Simulation summary

- ilmenite-type ZnSiO3 (R-3, #148), Au_Si, substituted fraction x = 1/8: DFT-r2SCAN total magnetic moment per cell 1 μ_B, largest atomic spin magnetic moment 0.368 μ_B
- monoclinic CaGe2O5, Co_Ca, substituted fraction x = 1/4: r²SCAN+rVV10 total magnetic moment per cell 3 μ_B, largest atomic spin magnetic moment 2.645 μ_B
- LaBiO4 (P2_1/c, #14), F_O (site 4 of 4), substituted fraction x = 1/16: r²SCAN+D4 (remark: doubtful) total magnetic moment per cell 0.500 μ_B, largest atomic spin magnetic moment 0.073 μ_B
- Cd3Zn4O7 (Cm), neutral Zn vacancy (site 3 of 4), 28-atom cell: WC total magnetic moment per cell 1.912 μ_B, largest atomic spin magnetic moment 0.430 μ_B